Calculated properties

Calculations on Pt13Ag3 (space group P-6m2, hexagonal) with DFT-LDA yield a density of states N(E) averaged over approximately E_F ± 0.4 eV of 1.093 states/eV per atom.

Calculations on a neutral Nb vacancy (V_Nb) in TiNbGe (space group P-62m, hexagonal) (27-atom cell, chemical potentials of the pure elements) with DFT (r2SCAN) yield a ΔE_f of 2.59 eV.

With DFT (PBEsol), we obtain for Sc3Ru2Al (101) (space group P4/mmm, tetragonal) (film thickness 9.2 Å) a surface energy γ of 2.17 J m⁻².

With r2SCAN+SOC, we obtain for the (100) surface of Mg3S2Se (space group Immm) (3.7 Å film) an ionization energy of 5.71 eV.

With DFT (r2SCAN), we obtain for CdAg5Al10 (space group Imm2) (middle pair) (remark: doubtful) a density of states N(E) averaged over approximately E_F ± 0.4 eV of 0.352 states/eV per atom.

With HSEsol, we obtain for a sheet of InSeF (space group C2/m) (1 layer) an EA of 3.95 eV.

Calculations on TaNb6Mo2 (001) (space group C2/m, monoclinic) (film thickness 9.2 Å) with r2SCAN+SOC (remark: doubtful: it includes the strain energy of another functional's geometry) yield a surface energy γ of 2.53 J m⁻².

With DFT (r2SCAN), we obtain for AgAu5Zn3Ga6 (space group C2/m) (far pair) a closest separation of the Ag atom pair of 4.530 Å.